First-principles data

We ran rev-vdW-DF2//r²SCAN+rVV10 on the reaction O-H* + HfCl4 → O-HfCl3* + HCl (first ligand exchange) on chlorinated α-Al₂O₃(0001) bearing 5.1 nm⁻² terminal Cl and 5.1 nm⁻² bridging OH (1.37 nm² cell) (remark: r2SCAN+rVV10 missed its lab check on barriers; includes a rearrangement after desorption) and found that its effective barrier with desorption included (largest climb from any state to a later one along the reaction path) is 1.91 eV.
When an ordered monolayer of the amine C6H7N (R-NH2 → RNH2*, R = phenyl) on clean Ru(0001) (4.54 molecules per nm², 2 per cell) is calculated with optB88-vdW on rev-vdW-DF2 geometries (remark: this kind of calculation missed its lab check; such changes were mostly too negative; noisy by about 0.05 eV; not every molecule is bonded to the surface), the work-function modification Δϕ due to the coating is -1.80 eV.
We ran r²SCAN+rVV10//rev-vdW-DF2 on Mo(C6H6)2 adsorbed on Si-terminated Mo5Si3(110) (remark: the same calculation in rev-vdW-DF2 missed its lab check) and found that its adsorbate binding energy (negative = attractive) is -1.21 eV and its formation energy with Mo(s), CH₄(g) and H₂(g) as reference states is 14.78 eV.
We ran CCSD(T) with measured sublimation enthalpies on the reaction MoCp2Cl2(g) + 2 CH3CH2OH(g) → Mo(s) + 2 CpH(g) + 2 CH3CHO(g) + 2 HCl(g) and found that its enthalpy of reaction at 298 K is 2.27 eV.
When the recoil ejection of TiO from the surface of TiN(100), initially bare, with N swapped for 2 O at 5.6 nm⁻² (kick along the outward normal to the group TiO as a whole with ligands that it shared with its neighbours, which has 3 Ti-N, 2 Ti-O and 1 O-Ti bonds to the surface and whose Ti lies 1.77 Å below the highest atom, 0.71 nm² cell at 0 K, one trajectory after a recoil of 13.95 eV) is calculated with r²SCAN molecular dynamics, the TiO center-of-mass kinetic energy along the surface normal at 75.96 fs is 4.09 eV, the TiO center-of-mass kinetic energy along the surface normal at 91.12 fs is 3.54 eV, the TiO center-of-mass kinetic energy along the surface normal at 107.36 fs is 3.07 eV, the TiO center-of-mass kinetic energy along the surface normal at 123.4 fs is 2.70 eV, the TiO center-of-mass kinetic energy along the surface normal at 142.74 fs is 2.38 eV and the TiO center-of-mass kinetic energy along the surface normal at 161.24 fs is 2.25 eV.
When Ru/Si-terminated CsCl-type RuSi(110) precovered with 6.2 P per nm², with H₂ adsorbed (0.97 nm² cell) is calculated with rev-vdW-DF2 (remark: this method missed its lab check on clean surfaces; it binds differently on the clean surface), the shift in adsorption energy vs. the clean surface (positive if weaker) is 0.26 eV.
When the band of the Mo-P stretch of P bonded to three In and Mo (mixed with the motion of the slab's own bonds; one mode per cell) at the reacting site after the step MoO2Cl2 → MoO2Cl* + Cl* on bare InP(110) (1.5 nm² cell) is calculated with r²SCAN+rVV10 (remark: the product may have lower forms), the wave number (harmonic) is 402 cm^-1.
When a Cl atom (bonded to B) of intact adsorbed BCl3 on AlN(101̄0) fully covered with Al-NH₂ and N-H groups (one NH₂ per top Al, one H per top N) (coverage 1.08 per nm²) is calculated with PBEsol ΔSCF on r²SCAN+rVV10 geometries (remark: not checked against measurements), the Cl 2p3/2 BE shift (reference: Cl attached to B in BCl₃ vapor) is -3.62 eV.